Simulation summary

At the r2SCAN+rVV10 level, the reaction As-As + HF → As-F + H-As of one molecule with one As-As bond in a-As2Se3 (typical single bond, r = 2.51 Å, attacked As (2 Se, 1 As), leaving As (2 Se, 1 As, at 94° and 101° to the bond)) (remark: not checked against measurements; a learned potential made the glass) shows an energy of the molecule beside the bond before it reacts (relative to the free gas and the empty glass) of -0.30 eV.

According to rev-vdW-DF2 on r2SCAN+rVV10 geometries, the reaction Si-O + HBr → Si-Br + H-O of one molecule with one Si-O bond in carbon-doped oxide (SiCOH) with one CH3 for every three Si (amorphous Si30C10O55H30 model) (cleavage of one 1.63 Å bond chosen for a low-lying product, between an attacked Si bonded to 3 O and 1 C and a leaving O bridging 2 Si at an angle of 151°) (remark: not checked against measurements; the glass is a bond-switching model) has an energy of the molecule beside the bond before it reacts (relative to the free gas and the empty glass) of 0.11 eV.

According to rev-vdW-DF2 on r2SCAN+rVV10 geometries, the reaction Si-N + H2S → Si-SH + H-N of one molecule with one Si-N bond in amorphous SiOCN with 11% H (modelled as Si40O40N18C10H14) (at one 1.75 Å bond picked for a low product, with the attacked Si bonded to 2 O and 2 N, and the leaving N to 3 Si at angles of 125° and 126° to the bond) (remark: not checked against measurements; the glass is a bond-switching model) has an energy of the molecule beside the bond before it reacts (relative to the free gas and the empty glass) of -0.56 eV.

According to r2SCAN on r2SCAN+rVV10 geometries, the reaction Si-OH + HBr → Si-Br + H2O of one molecule with one Si-OH bond in OH-containing amorphous SiO2 (OH/Si molar ratio 1/6, cell composition Si36O75H6) (attack at Si in 4-fold O coordination, leaving O attached to 1 H and 1 Si with a bond angle of 125°, at one 1.61 Å bond selected for a low-energy TS) (remark: not checked against measurements; the glass is a bond-switching model) has an energy of the molecule beside the bond before it reacts (relative to the free gas and the empty glass) of 0.14 eV.

According to r2SCAN on r2SCAN+rVV10 geometries, the reaction Si-C + CH3OH → Si-OCH3 + H-C of one molecule with one Si-C bond in H-free amorphous silicon oxycarbide with 9 at.% C (Si42C10O64 model) (scissile bond 2.05 Å, one site picked for a low-lying TS, Si reaction center bound to 2 O and 2 C, departing C bound to 4 Si at 100°, 101° and 113° from the scissile bond) (remark: not checked against measurements; the glass is a bond-switching model) has an energy of the molecule beside the bond before it reacts (relative to the free gas and the empty glass) of -0.21 eV.

According to r2SCAN on r2SCAN+rVV10 geometries, the reaction Si-N + H2 → Si-H + H-N of one molecule with one Si-N bond in a-Hf2Si2O5N2 (cleavage of one typical 1.69 Å bond between the attacked Si (bonded to 2 O, 2 N) and N (bonded to 3 Si, at 120° and 151° to the cleaved bond)) (remark: not checked against measurements; a learned potential made the glass; the search is unsure in glasses with a metal) has an energy of the molecule beside the bond before it reacts (relative to the free gas and the empty glass) of -0.17 eV.

At the rev-vdW-DF2 on r2SCAN+rVV10 geometries level, the reaction W-O + H2O → W-OH + H-O of one molecule with one W-O bond in a-WO3 (for one representative 1.94 Å W–O bond, attacked W coordinated by 6 O, leaving O by 2 W, W–O–W angle 121°) (remark: not checked against measurements; a learned potential made the glass; other bonds change too; its cells are open ones, with large voids; the search is unsure in glasses with a metal) shows an energy of the molecule beside the bond before it reacts (relative to the free gas and the empty glass) of -0.79 eV.

According to r2SCAN on r2SCAN+rVV10 geometries, the reaction Ti-O + NH3 → Ti-NH2 + H-O of one molecule with one Ti-O bond in a-TiSi2O6 (attack on the Ti of an TiO4 unit at one 1.82 Å bond chosen for a low saddle point, leaving O shared by 2 Ti with a bridging angle of 131°) (remark: not checked against measurements; a learned potential made the glass; the search is unsure in glasses with a metal) has an energy of the molecule beside the bond before it reacts (relative to the free gas and the empty glass) of -0.73 eV.

At the r2SCAN+rVV10 level, the reaction Si-Si + HCl → Si-Cl + H-Si of one molecule with one Si-Si bond in x = 1.5 composition of a-SiOₓ modeled by Si44O66 (at a 2.33 Å bond chosen as representative, where the Si under attack is bound to 3 O and 1 Si and the departing Si to 1 O and 3 Si, the latter's back bonds at 104°, 108° and 114° to the bond) (remark: not checked against measurements; the glass is a bond-switching model) shows an energy of the molecule beside the bond before it reacts (relative to the free gas and the empty glass) of -0.23 eV.

At the r2SCAN on r2SCAN+rVV10 geometries level, the reaction Ge-Se + NH3 → Ge-NH2 + H-Se of one molecule with one Ge-Se bond in a-GeSe (attack on the Ge of an GeSe2 unit at one 2.5 Å bond chosen for a low saddle point, leaving Se shared by 2 Ge with a bridging angle of 93°) (remark: not checked against measurements; a learned potential made the glass) shows an energy of the molecule beside the bond before it reacts (relative to the free gas and the empty glass) of -0.30 eV.

At the r2SCAN on r2SCAN+rVV10 geometries level, the reaction Si-Si + HCl → Si-Cl + H-Si of one molecule with one Si-Si bond in a-Si:H (10% H, H12Si108 cell) (attack on Si with 4 Si neighbours at one 2.29 Å bond chosen for a low-lying transition state, the departing Si having 4 Si neighbours at 62°, 111° and 138° to the bond) (remark: not checked against measurements; a learned potential made the glass; some cells of the glass have a lower form) shows an energy of the molecule beside the bond before it reacts (relative to the free gas and the empty glass) of 0.11 eV.